Computed values

Calculations on an MFM capacitor at V = 0 (film: Pca21 HfO2 (001), both electrodes: Mo (110)) (8 cation planes thick, bcc Mo strained to fit the film, abrupt single-domain model, polarization counted from cubic fluorite, with 1/2 O removed and 1/2 N added for each outermost cation at its top interface, at the top electrode) with TASK on r²SCAN+rVV10 geometries (remark: the same calculation in r2SCAN+rVV10 missed its lab check; includes any change in the interface's bonding) yield a switching-induced shift of the electron injection barrier (P away from minus toward the electrode) of 0.65 eV.

Calculations on an MFM capacitor at V = 0 (film: Pca21 ZrO2 (001), both electrodes: W (110)) (8 cation planes thick, bcc W strained to fit the film, abrupt single-domain model, polarization counted from cubic fluorite, with 1/2 H added for each outermost cation at its top interface, at the bottom electrode) with LDA on r²SCAN+rVV10 geometries (remark: the same calculation in r2SCAN+rVV10 missed its lab check; includes any change in the interface's bonding) yield a switching-induced shift of the electron injection barrier (P away from minus toward the electrode) of -0.31 eV.

Calculations on a shorted FeCAP made of (001)-oriented Pca21 Hf0.5Zr0.5O2 and (100)-oriented, oxygen-terminated RuO2 electrodes (8 cation planes thick, ordered alloy, rutile RuO2 strained to fit the film, abrupt single-domain model, polarization counted from cubic fluorite, with 1/2 O removed and 1/2 F added for each outermost cation at its top interface, at the bottom electrode) with RPBE on r²SCAN+rVV10 geometries (remark: the same calculation in r2SCAN+rVV10 missed its lab check; an electrode reconstructed; sensitive to spin; includes any change in the interface's bonding) yield a switching-induced shift of the electron injection barrier (P away from minus toward the electrode) of 1.46 eV.

Calculations on a shorted capacitor of polar (Pca21) Hf0.5Zr0.5O2 (001) between Si-ended CoSi2(001) electrodes (8 cation planes thick, ordered alloy, fluorite-type CoSi2 strained to fit the film, abrupt single-domain model, polarization counted from cubic fluorite, with 1/2 O added for each outermost cation at its top interface, at the bottom electrode) with PBEsol on r²SCAN+rVV10 geometries (remark: the same calculation in r2SCAN+rVV10 missed its lab check; the electrode is strained by up to 5.1%; includes any change in the interface's bonding) yield a switching-induced shift of the electron injection barrier (P away from minus toward the electrode) of -0.24 eV.

Calculations on a wurtzite-type AlN(0001) capacitor with Ti-terminated TiN(111) electrodes at zero bias (8 cation planes thick, rock-salt TiN strained to fit the film, abrupt single-domain model, with 1/3 N added for each outermost cation at its top interface, at the bottom electrode) with PBEsol with a finer k-mesh on r²SCAN+rVV10 geometries (remark: the same calculation in r2SCAN+rVV10 missed its lab check; includes any change in the interface's bonding) yield a switching-induced shift of the electron injection barrier (P away from minus toward the electrode) of -0.28 eV.

Calculations on an MFM capacitor at V = 0 (film: Pca21 Hf0.5Zr0.5O2 (001), both electrodes: W (110)) (8 cation planes thick, ordered alloy, bcc W strained to fit the film, abrupt single-domain model, polarization counted from cubic fluorite, with Nb in place of the metal of the electrode's first plane at its top interface, at the top electrode) with RPBE on r²SCAN+rVV10 geometries (remark: the same calculation in r2SCAN+rVV10 missed its lab check; includes any change in the interface's bonding) yield a switching-induced shift of the electron injection barrier (P away from minus toward the electrode) of -0.06 eV.

With spin-polarized r²SCAN+rVV10 on geometries relaxed without spin, we obtain for a wurtzite Al0.67Sc0.33N(0001) thin-film capacitor with its top and bottom Pt(111) electrodes shorted together (8 cation planes thick, ordered alloy with zigzag chains of the rarer cation, fcc Pt strained to fit the film, abrupt single-domain model, with Ga in place of all the outermost cations at its top interface, at the top electrode) (remark: the same calculation in r2SCAN+rVV10 missed its lab check; includes any change in the interface's bonding) a switching-induced shift of the electron injection barrier (P away from minus toward the electrode) of -0.66 eV.

Calculations on a RuAl(110)/Pca2_1-Hf0.5Zr0.5O2(001)/RuAl(110) heterostructure under short-circuit boundary conditions (8 cation planes thick, ordered alloy, CsCl-type RuAl strained to fit the film, abrupt single-domain model, polarization counted from cubic fluorite, with 1 O added for each outermost cation at its top interface, at the top electrode) with TASK on r²SCAN+rVV10 geometries (remark: the same calculation in r2SCAN+rVV10 missed its lab check; an electrode reconstructed; includes any change in the interface's bonding) yield a switching-induced shift of the electron injection barrier (P away from minus toward the electrode) of 0.25 eV.

Calculations on a shorted FeCAP made of (001)-oriented Pca21 Hf0.5Zr0.5O2 and (111)-oriented, titanium-terminated TiN electrodes (8 cation planes thick, ordered alloy, rock-salt TiN strained to fit the film, abrupt single-domain model, polarization counted from cubic fluorite, with 1/2 O removed and 1/2 N added for each outermost cation at its top interface, at the bottom electrode) with PBEsol on r²SCAN+rVV10 geometries (remark: the same calculation in r2SCAN+rVV10 missed its lab check; includes any change in the interface's bonding) yield a switching-induced shift of the electron injection barrier (P away from minus toward the electrode) of 0.51 eV.

Calculations on an MFM capacitor at 0 V (ferroelectric: tetragonal P4mm BaTiO3 (001), both electrodes: Pt (001)) (t = 25 cation planes, BaO termination, face-centred cubic Pt electrodes at the film's in-plane lattice constant, abrupt monodomain slab) with r²SCAN+rVV10 (remark: this method missed its lab check; includes any change in the interface's bonding) yield a switching-induced shift of the electron injection barrier (P away from minus toward the electrode) of -0.48 eV and an effective charge-screening length l_eff of -0.056 angstrom.

With RPBE on r²SCAN+rVV10 geometries, we obtain for a shorted FeCAP made of (001)-oriented Pca21 Hf0.5Zr0.5O2 and (100)-oriented, oxygen-terminated IrO2 electrodes (8 cation planes thick, ordered alloy, rutile IrO2 strained to fit the film, abrupt single-domain model, polarization counted from cubic fluorite, with 1/2 O removed for each outermost cation at its top interface, at the top electrode) (remark: the same calculation in r2SCAN+rVV10 missed its lab check; an electrode reconstructed; includes any change in the interface's bonding) a switching-induced shift of the electron injection barrier (P away from minus toward the electrode) of 0.59 eV.

With r²SCAN+rVV10, we obtain for an MFM capacitor at V = 0 (film: Pca21 Hf0.5Zr0.5O2 (001), both electrodes: Ta (110)) (8-cation-layer monodomain ordered-alloy film, abrupt interfaces, body-centered cubic tantalum strained to match, cubic fluorite as the polarization reference) (remark: this method missed its lab check; includes any change in the interface's bonding) a switching-induced shift of the electron injection barrier (P away from minus toward the electrode) of -0.59 eV and an effective charge-screening length l_eff of -0.043 angstrom.

With TASK on r²SCAN+rVV10 geometries, we obtain for a shorted FeCAP made of (001)-oriented Pca21 HfO2 and (111)-oriented, titanium-terminated TiN electrodes (8 cation planes thick, rock-salt TiN strained to fit the film, abrupt single-domain model, polarization counted from cubic fluorite, with 1/2 O removed for each outermost cation at its top interface, at the bottom electrode) (remark: the same calculation in r2SCAN+rVV10 missed its lab check; electrons in the film probably pin an interface's barrier; includes any change in the interface's bonding) a switching-induced shift of the electron injection barrier (P away from minus toward the electrode) of -0.27 eV.

Calculations on a shorted capacitor of polar (Pca21) ZrO2 (001) between Ti-ended TiN(111) electrodes (8 cation planes thick, rock-salt TiN strained to fit the film, abrupt single-domain model, polarization counted from cubic fluorite, with 1 O removed for each outermost cation at its top interface, at the top electrode) with RPBE on r²SCAN+rVV10 geometries (remark: the same calculation in r2SCAN+rVV10 missed its lab check; a band edge is near the Fermi level in r2SCAN+rVV10, so carriers may spill into the film; electrons in the film probably pin an interface's barrier; includes any change in the interface's bonding) yield a switching-induced shift of the electron injection barrier (P away from minus toward the electrode) of 0.85 eV.

With LDA on r²SCAN+rVV10 geometries, we obtain for an MFM capacitor at V = 0 (film: Pca21 Hf0.5Zr0.5O2 (001), both electrodes: Mo (110)) (8 cation planes thick, ordered alloy, bcc Mo strained to fit the film, abrupt single-domain model, polarization counted from cubic fluorite, with Mo in place of all the outermost cations and 1 O added for each outermost cation at its top interface, at the bottom electrode) (remark: the same calculation in r2SCAN+rVV10 missed its lab check; sensitive to spin; includes any change in the interface's bonding) a switching-induced shift of the electron injection barrier (P away from minus toward the electrode) of 0.22 eV.

Calculations on an MFM capacitor at 0 V (ferroelectric: tetragonal P4mm PbZr0.5Ti0.5O3 (001), both electrodes: Pd (001)) (17 cation planes, PbO-ended, ordered alloy, face-centred cubic Pd adopting the film's in-plane lattice, monodomain) with LDA on r²SCAN+rVV10 geometries (remark: the same calculation in r2SCAN+rVV10 missed its lab check; an interface reacted; includes any change in the interface's bonding) yield a switching-induced shift of the electron injection barrier (P away from minus toward the electrode) of -0.21 eV.